Simulation summary

r²SCAN+rVV10 gives Cs2Tl3Br5 (space group C2/m) a theoretical band gap of 3.0 eV. HSE06 hybrid DFT gives CsSnAsBr6 (space group P312) a theoretical band gap of 3.0 eV. HSE06 hybrid DFT predicts that NaCuCl2 (space group Pnma) has a theoretical band gap of 4.3 eV. HSE06 hybrid DFT gives GdWO4Br (space group P-1) a theoretical band gap of 3.7 eV. HSE06 hybrid DFT predicts that CsNpF6 (space group R-3) has a theoretical band gap of 3.5 eV. r2SCAN meta-GGA gives V2WZn (space group P4/mmm) a theoretical band gap of 0.0 eV. HSE06 hybrid DFT gives K2HgAuCl6 (space group C2/m) a theoretical band gap of 1.5 eV. HSE06 hybrid DFT predicts that Li2YInS4 (space group P2/m) has a theoretical band gap of 2.3 eV.